First-principles data

1. maslovite (BiPtTe), geometry optimized at the r²SCAN level: DFT-PBEsol (remark: without dispersion, so weakly bound layers or chains may lie too far apart) ballistic conductance per unit area across the (001) plane 0.407 ×10¹⁵ S/m², ballistic conductance per unit area across the (110) plane 0.380 ×10¹⁵ S/m², ballistic conductance per unit area across the (111) plane 0.383 ×10¹⁵ S/m²
2. orthorhombic yttrium osmium boride (Y3Os8B6) (space group No. 69), r2SCAN-relaxed structure, a < b < c: LAK ballistic conductance per unit area across the (001) plane 0.461 ×10¹⁵ S/m², ballistic conductance per unit area across the (100) plane 0.484 ×10¹⁵ S/m², ballistic conductance per unit area across the (010) plane 0.417 ×10¹⁵ S/m², ballistic conductance per unit area across the (110) plane 0.469 ×10¹⁵ S/m², ballistic conductance per unit area across the (101) plane 0.482 ×10¹⁵ S/m², ballistic conductance per unit area across the (011) plane 0.445 ×10¹⁵ S/m²
3. MnP-type RhSb, r²SCAN geometry, b < a < c setting: hybrid DFT (HSE06) ballistic conductance per unit area across the (111) plane 0.379 ×10¹⁵ S/m²
4. cubic intermetallic BaPt2 (space group No. 227), geometry optimized at the r²SCAN level: DFT-PBEsol ballistic conductance per unit area across the (001) plane 0.424 ×10¹⁵ S/m², ballistic conductance per unit area across the (110) plane 0.427 ×10¹⁵ S/m², ballistic conductance per unit area across the (111) plane 0.423 ×10¹⁵ S/m²
5. HfPtGa (space group P-62c), r2SCAN structure: hybrid DFT (HSE06) ballistic conductance per unit area across the (0001) plane 0.244 ×10¹⁵ S/m², ballistic conductance per unit area across the (10-10) plane 0.102 ×10¹⁵ S/m², ballistic conductance per unit area across the (11-20) plane 0.106 ×10¹⁵ S/m², ballistic conductance per unit area across the (10-11) plane 0.181 ×10¹⁵ S/m²
6. cubic intermetallic YAg (space group No. 221), geometry optimized at the r²SCAN level: r²SCAN+SOC ballistic conductance per unit area across the (001) plane 0.539 ×10¹⁵ S/m², ballistic conductance per unit area across the (110) plane 0.594 ×10¹⁵ S/m², ballistic conductance per unit area across the (111) plane 0.612 ×10¹⁵ S/m²
7. fcc gold: DFT-PBEsol (remark: not checked against measurements) ballistic conductance per unit area across the (001) plane 0.881 ×10¹⁵ S/m², ballistic conductance per unit area across the (110) plane 0.917 ×10¹⁵ S/m², ballistic conductance per unit area across the (111) plane 0.854 ×10¹⁵ S/m², mean ballistic G/A, averaged over all planes 0.896 ×10¹⁵ S/m²
8. L12 HfRh3, geometry optimized at the r²SCAN level: DFT (r2SCAN) ballistic conductance per unit area across the (001) plane 0.991 ×10¹⁵ S/m², ballistic conductance per unit area across the (110) plane 1.00 ×10¹⁵ S/m², ballistic conductance per unit area across the (111) plane 1.03 ×10¹⁵ S/m²
9. L10 PtZn: r²SCAN+SOC (remark: not checked against measurements) ballistic conductance per unit area across the (001) plane 0.816 ×10¹⁵ S/m², ballistic conductance per unit area across the (100) plane 0.639 ×10¹⁵ S/m², ballistic conductance per unit area across the (110) plane 0.583 ×10¹⁵ S/m², ballistic conductance per unit area across the (101) plane 0.692 ×10¹⁵ S/m², ballistic conductance per unit area across the (111) plane 0.650 ×10¹⁵ S/m², mean ballistic G/A, averaged over all planes 0.676 ×10¹⁵ S/m²
10. tetragonal intermetallic Ta2Be (space group No. 140): r²SCAN+SOC (remark: not checked against measurements) ballistic conductance per unit area across the (001) plane 0.693 ×10¹⁵ S/m², ballistic conductance per unit area across the (100) plane 0.537 ×10¹⁵ S/m², ballistic conductance per unit area across the (110) plane 0.554 ×10¹⁵ S/m², ballistic conductance per unit area across the (101) plane 0.663 ×10¹⁵ S/m², ballistic conductance per unit area across the (111) plane 0.643 ×10¹⁵ S/m², mean ballistic G/A, averaged over all planes 0.614 ×10¹⁵ S/m²
11. NiAs-type AuSn: hybrid DFT (HSE06) (remark: not checked against measurements) ballistic conductance per unit area across the (0001) plane 0.680 ×10¹⁵ S/m², ballistic conductance per unit area across the (10-10) plane 0.708 ×10¹⁵ S/m², ballistic conductance per unit area across the (11-20) plane 0.722 ×10¹⁵ S/m², ballistic conductance per unit area across the (10-11) plane 0.680 ×10¹⁵ S/m², mean ballistic G/A, averaged over all planes 0.684 ×10¹⁵ S/m²
12. cubic intermetallic MgAg2In (space group No. 225), geometry optimized at the r²SCAN level: r²SCAN+SOC (remark: the lattice has imaginary phonons at 295 K in one or more functionals) ballistic conductance per unit area across the (001) plane 0.614 ×10¹⁵ S/m², ballistic conductance per unit area across the (110) plane 0.607 ×10¹⁵ S/m², ballistic conductance per unit area across the (111) plane 0.632 ×10¹⁵ S/m²
13. orthorhombic tantalum nickel selenide, r2SCAN-relaxed structure, a < b < c: r²SCAN+SOC (remark: without dispersion, so weakly bound layers or chains may lie too far apart) ballistic conductance per unit area across the (001) plane 0.0265 ×10¹⁵ S/m², ballistic conductance per unit area across the (100) plane 0.108 ×10¹⁵ S/m², ballistic conductance per unit area across the (010) plane 0.0175 ×10¹⁵ S/m², ballistic conductance per unit area across the (110) plane 0.105 ×10¹⁵ S/m², ballistic conductance per unit area across the (101) plane 0.106 ×10¹⁵ S/m², ballistic conductance per unit area across the (011) plane 0.0256 ×10¹⁵ S/m²
14. Lu3Ni6Si2 (space group Im-3m), r2SCAN structure: DFT-PBEsol ballistic conductance per unit area across the (001) plane 0.177 ×10¹⁵ S/m², ballistic conductance per unit area across the (110) plane 0.180 ×10¹⁵ S/m², ballistic conductance per unit area across the (111) plane 0.182 ×10¹⁵ S/m²
15. hexagonal lutetium nickel boride (Lu3Ni7B2) (space group No. 194), geometry optimized at the r²SCAN level: LAK ballistic conductance per unit area across the (0001) plane 0.531 ×10¹⁵ S/m², ballistic conductance per unit area across the (10-10) plane 0.327 ×10¹⁵ S/m², ballistic conductance per unit area across the (11-20) plane 0.332 ×10¹⁵ S/m², ballistic conductance per unit area across the (10-11) plane 0.364 ×10¹⁵ S/m²
16. hexagonal barium gallium germanide (BaGaGe) (space group No. 194), geometry optimized at the r²SCAN level: LAK ballistic conductance per unit area across the (0001) plane 0.271 ×10¹⁵ S/m², ballistic conductance per unit area across the (10-10) plane 0.291 ×10¹⁵ S/m², ballistic conductance per unit area across the (11-20) plane 0.289 ×10¹⁵ S/m², ballistic conductance per unit area across the (10-11) plane 0.291 ×10¹⁵ S/m²
17. hexagonal rhenium diboride (space group No. 194), geometry optimized at the r²SCAN level: hybrid DFT (HSE06) ballistic conductance per unit area across the (0001) plane 0.846 ×10¹⁵ S/m², ballistic conductance per unit area across the (10-10) plane 0.434 ×10¹⁵ S/m², ballistic conductance per unit area across the (11-20) plane 0.425 ×10¹⁵ S/m², ballistic conductance per unit area across the (10-11) plane 0.550 ×10¹⁵ S/m²
18. orthorhombic intermetallic Sr3Sn5 (space group No. 63), r²SCAN geometry, b < a < c setting: hybrid DFT (HSE06) ballistic conductance per unit area across the (111) plane 0.234 ×10¹⁵ S/m²
19. orthorhombic intermetallic Mg2Cu (space group No. 70), r2SCAN-relaxed structure, a < b < c: LAK ballistic conductance per unit area across the (001) plane 0.468 ×10¹⁵ S/m², ballistic conductance per unit area across the (100) plane 0.580 ×10¹⁵ S/m², ballistic conductance per unit area across the (010) plane 0.518 ×10¹⁵ S/m², ballistic conductance per unit area across the (110) plane 0.558 ×10¹⁵ S/m², ballistic conductance per unit area across the (101) plane 0.575 ×10¹⁵ S/m², ballistic conductance per unit area across the (011) plane 0.503 ×10¹⁵ S/m²
20. orthorhombic tungsten digermanide (space group No. 62), r²SCAN geometry, b < a < c setting: DFT-PBEsol ballistic conductance per unit area across the (111) plane 0.136 ×10¹⁵ S/m²
21. cubic tantalum dihydride (space group No. 225), geometry optimized at the r²SCAN level: DFT-PBEsol ballistic conductance per unit area across the (001) plane 1.06 ×10¹⁵ S/m², ballistic conductance per unit area across the (110) plane 1.03 ×10¹⁵ S/m², ballistic conductance per unit area across the (111) plane 1.03 ×10¹⁵ S/m²
22. ScCu2 (space group I4/mmm): LAK (remark: not checked against measurements) ballistic conductance per unit area across the (001) plane 0.451 ×10¹⁵ S/m², ballistic conductance per unit area across the (100) plane 0.518 ×10¹⁵ S/m², ballistic conductance per unit area across the (110) plane 0.562 ×10¹⁵ S/m², ballistic conductance per unit area across the (101) plane 0.524 ×10¹⁵ S/m², ballistic conductance per unit area across the (111) plane 0.555 ×10¹⁵ S/m², mean ballistic G/A, averaged over all planes 0.523 ×10¹⁵ S/m²
23. tetragonal intermetallic Sc2RuIn (space group No. 123), geometry optimized at the r²SCAN level: DFT (r2SCAN) ballistic conductance per unit area across the (001) plane 0.476 ×10¹⁵ S/m², ballistic conductance per unit area across the (100) plane 0.307 ×10¹⁵ S/m², ballistic conductance per unit area across the (110) plane 0.349 ×10¹⁵ S/m², ballistic conductance per unit area across the (101) plane 0.382 ×10¹⁵ S/m², ballistic conductance per unit area across the (111) plane 0.388 ×10¹⁵ S/m²
24. orthorhombic gallium (space group No. 63): TASK (remark: not checked against measurements; the lattice has imaginary phonons at 295 K in one or more functionals) ballistic conductance per unit area across the (001) plane 1.21 ×10¹⁵ S/m², ballistic conductance per unit area across the (100) plane 0.862 ×10¹⁵ S/m², ballistic conductance per unit area across the (010) plane 0.945 ×10¹⁵ S/m², ballistic conductance per unit area across the (110) plane 0.879 ×10¹⁵ S/m², ballistic conductance per unit area across the (101) plane 1.07 ×10¹⁵ S/m², ballistic conductance per unit area across the (011) plane 1.14 ×10¹⁵ S/m²